First-principles data

formula  symmetry  theory  E_form [eV per atom]
V2MoN  P4/nmm, no. 129  HSE  -0.4